Calculated properties

The (001) surface plane of Fe3Al4Ge in P4/nmm, tetragonal was studied in r2SCAN, where its surface energy per unit area equals 1.35 J m-2.